Q: What does EAM (force field) give for tetragonal NiPdPtCo (space group I-4m2)?
A: The isotropic shear modulus μ (Hill approximation) is 60.20 GPa, the VRH-averaged elastic modulus E is 164.9 GPa, the elastic constant C$_{11}$ is 269.5 GPa, the elastic constant C$_{12}$ is 179.6 GPa, the elastic constant C$_{13}$ is 191.6 GPa and the elastic constant C$_{33}$ is 236.3 GPa.

In the lab, Pd (fcc, Fm-3m) shows a mean surface energy of 2.1 J/m².
Q: What does HSEsol give for rhombohedral Pd (0001) (space group R-3m) (4.5 Å slab) (remark: doubtful: it includes the strain energy of another functional's geometry)?
A: The γ$_{surf}$ is 1.48 J/m².